Hf$_{2}$O (P-31m) was studied in r2SCAN, where its 300 K resistivity of 8-nm-wide square nanowires calculated with the r²SCAN functional equals 36.2 μΩ cm. Within isotropic Eliashberg theory in r²SCAN, Sc$_{3}$Rh$_{4}$Al (P4/nmm) is found to have a T$_{c}$ from the isotropic Eliashberg equations using r2SCAN with any SOC correction applied of 0.0 K.